DFT results

Ca2Y3Au4 (I4/mmm) by r2SCAN+rVV10 -> enthalpy of formation -0.79 eV per atom
Ra2FeNbO6 (I4/mmm) by r2SCAN -> crystal density 8.25 g/cc, energy relative to competing phases 12 meV atom⁻¹, energy of cohesion 5.85 eV per atom
Ga-doped Ge (10^20.7 cm⁻³) grown at 720 °C by r2SCAN (remark: in holes, at the solubility limit) -> log10 of the maximum achievable doping in cm⁻³ 20.83
20 µm of 4H-BP, doped to 3e15 cm⁻³ by PBEsol -> mixing enthalpy ΔH_mix relative to the binaries 2.0 meV atom⁻¹